formula  symmetry  system  functional  remark  surface energy γ [J m⁻²]  lab value
Ag (111)  Fm-3m  9.4 Å slab  WC  doubtful: it includes the strain energy of another functional's geometry  1.00  Ag (Fm-3m): mean surface energy 1.1 J/m²
TiW2 (100)  Fmmm  7.8 Å slab  EAM (force field)  -  2.46  -
fcc Sn (110)  -  6.8 Å slab  r2SCAN  -  0.15  Sn (I41/amd): mean surface energy 0.68 J/m² (polycrystal)
MgTiO3 (001)  C2/m  11.8 Å slab  PBE  -  0.73  -
r-TiAl2 (001)  -  12.1 Å slab  EAM (force field)  -  1.09  -
GaAl3AsSb3 (11-20)  R3m  8.6 Å slab  LDA  doubtful: it includes the strain energy of another functional's geometry  0.70  -
L12 VPt3 (111)  -  4.5 Å slab  LDA (VWN)  doubtful: it includes the strain energy of another functional's geometry  2.13  -
Al3PAs2  Cc  (010) surface, 11.9 Å film  PBEsol  -  0.90  -
epsilon-Ti2N (100)  P4_2/mnm  5.0 Å slab  PET-MAD-S 1.6 (machine-learned potential)  -  2.83  -
ordered AlAs0.5P0.5 (11-20)  P3m1  9.9 Å slab  LAK  doubtful: it includes the strain energy of another functional's geometry  0.88  -
MgZn2O3 (010)  Imm2  14.7 Å slab  r2SCAN  -  1.17  -
HfTaNbC3 (010)  Imm2  11.2 Å slab  WC  doubtful: it includes the strain energy of another functional's geometry  1.93  -